Calculated properties

| formula | space group | method | remark | net magnetic moment [μB/atom] |
|---|---|---|---|---|
| Ti2Nb8Te3Se13 | P3m1, No. 156 | DFT-r2SCAN | the magnetic order is undecided | 0.00 |